At the r2SCAN+rVV10 level, Rb2AuRhF6 (#225) shows an energy of formation of -2.08 eV per atom.
At the PBE level, LiRuAl2 (#225) shows an energy of formation of -0.48 eV per atom.